We ran r2SCAN on hexagonal Y$_{3}$RhIn$_{2}$Al$_{3}$ [P$\bar{6}$2m, no. 189] and found that its Drude plasma energy ħΩ_p is 3.08 eV, its Fermi velocity v$_{F}$ (rms) is 5.22 ×10⁵ m/s, its ρ·λ is 28.0 ×10⁻¹⁶ Ω m², its plasma frequency along the direction where it is lowest is 2.91 eV, its largest principal value of ω$_{p}$ is 3.16 eV and its figure of merit ρλ along the optimal transport axis is 27.7 ×10⁻¹⁶ Ω m².